First-principles data

monoclinic lithium tantalum oxide Li5TaO5 (#12), Ta vacancy (VTa) by HSE06 -> charge-state transition level (0/-) referenced to the VBM 1.91 eV, charge-state transition level (0/-) under the CBM 3.46 eV, charge-state transition level (-/2-) referenced to the VBM 2.21 eV, charge-state transition level (-/2-) under the CBM 3.16 eV, charge-state transition level (2-/3-) referenced to the VBM 2.59 eV, charge-state transition level (2-/3-) under the CBM 2.77 eV
Ge3Te2Se (P3m1), (10-10) surface, ending in GeTe over GeTe, from the bulk band edges by r2SCAN+rVV10 -> electron affinity χ 4.09 eV
orthorhombic Y2TiO5(001), outermost layer O, subsurface Y, from the bulk band edges by r²SCAN -> E_vac − E_VBM 6.10 eV
gallium arsenide GaAs, B–N complex (BGa–NAs) by r²SCAN -> metastable charge-state transition level (0/-) referenced to the VBM 0.74 eV
orthorhombic niobium ruthenium phosphide NbRuP(210) (#62), outermost layer P, subsurface Nb by r²SCAN -> work function φ 4.40 eV
monoclinic AuAsOS (#4), F dopant on an O site (FO), under growth conditions most conducive to the defect, on the 2a site at (0.08, -0.08, 0.47) by r2SCAN with HSE06 band edges -> ΔE_f(q = +1) with the Fermi energy at the VBM -0.34 eV, ΔE_f(q = 0) with the Fermi energy at the VBM 1.13 eV, ΔE_f(q = -1) with the Fermi energy at the VBM 2.66 eV
trigonal yttrium arsenide Y3As2 (#164) by r2SCAN+rVV10 -> layer thickness d (between outermost atomic centres) 6.44 Å, relaxation strain of the exfoliated layer -0.4 %, interlayer spacing in the crystal 9.57 Å, closest atomic contact between neighboring layers 3.86 Å
monoclinic ZrO2 (#14), F dopant on an O site (FO), on the 4e position, fractional coordinates 0.43, 0.17, 0.66 by r2SCAN with HSE06 band edges (remark: further charges may be stable) -> 300 K emission peak width (FWHM) for capture of a VBM hole by the 0 charge state 0.56 eV
Mg8Pd (I4/mmm), (100) surface, ending in Mg over 2 Mg by r²SCAN -> Δz of surface Mg (positive away from the slab center) 0.18 Å
triclinic yttrium zirconium oxide Y4Zr3O12 (#2), Zr-on-Y antisite defect (ZrY), 2i, frac. coords. 0.39 0.7 0.87, growth conditions minimizing the defect's E_form by r2SCAN with HSE06 band edges (remark: further charges may be stable) -> ΔE_f(q = +1) with the Fermi energy at the VBM -4.23 eV, ΔE_f(q = 0) with the Fermi energy at the VBM 0.79 eV, ΔE_f(q = -1) with the Fermi energy at the VBM 6.04 eV, ΔE_f(q = -2) with the Fermi energy at the VBM 11.29 eV, ΔE_f(q = -3) with the Fermi energy at the VBM 16.61 eV
monoclinic CaGa2O4, N dopant on an O site (NO), Wyckoff 4e, fractional coordinates (0.14, 0.74, 0.07), defect formation energy minimized over allowed chemical potentials by r2SCAN with HSE06 band edges -> formation energy (E_F = E_g/2) 2.40 eV
alpha-Al2O3, C–Y complex (CAl–YAl) by HSE06 (remark: the host may rearrange around C_Al–Y_Al(+3); shallow levels aren't counted) -> highest thermodynamically stable charge state 3 e